Calculated properties

Task: estimate the transition-state theory on rev-vdW-DF2//r2SCAN+rVV10 result for the reaction O-[C8H11O2Si]* + Hf(NMe2)4 → O-Hf(NMe2)3* + [C8H11O2Si]NMe2 (Hf(NMe2)4 = tetrakis(dimethylamido)hafnium) at a full inhibitor layer of trimethoxy(phenyl)silane (bound by SiPh(OMe)3 + H* → SiC8H11O2* + CH4O; 2.1 per nm²) on amorphous SiO2 with 4.1 OH per nm² (1.45 nm² cell, gas at 10 Pa) (remark: not checked against measurements; one patch of a glass that a learned potential made; the slab has a lower form; with estimated vibrations).
Answer: log10 of the net rate per site in s⁻¹ at 150 °C, for this reaction in the absence of competing ones -19.5, log10 of the net rate per site in s⁻¹ at 250 °C, for this reaction in the absence of competing ones -17.1 and log10 of the net rate per site in s⁻¹ at 350 °C, for this reaction in the absence of competing ones -15.5